BLYP run on Ti3FeIr2 [P4/mmm], (101) surface, film 5.6 angstroms in thickness (remark: doubtful: it includes the strain energy of another functional's geometry) finished: E_surf = 2.00 J/m²
DFT (LDA) run on Ba3In2Ge4 [C2/m], (001) surface, film 17.4 angstroms in thickness (remark: doubtful: it includes the strain energy of another functional's geometry) finished: E_surf = 0.62 J/m²
PBEsol+SOC run on NaCl-type NpAs, (001) surface, film 8.6 angstroms in thickness finished: E_surf = 1.08 J/m²
HISS run on GaAl4N5 [Immm], (001) surface, 21.7 Å film (remark: doubtful: it includes the strain energy of another functional's geometry) finished: E_surf = 3.64 J/m²